CoNiCuAl2 [No. 156] was studied in HSE06 (remark: doubtful: it includes the strain energy of another functional's geometry), where its heat of formation equals -0.14 eV per atom.
Within PBEsol, InAl5P3As3 [No. 156] is found to have a heat of formation of -0.26 eV per atom.